Simulation summary

amorphous SiO2 with 4.1 OH/nm², reaction aniline → NHPh* + H* (by N-H scission, opening one of the surface's Si-O bonds), 1.45 nm² cell / optB88-vdW//r2SCAN+rVV10 (remark: not checked against measurements; one patch of a glass that a learned potential made; the slab has a lower form) / reaction energy to the adsorbed products, relative to the separated reactants -0.56 eV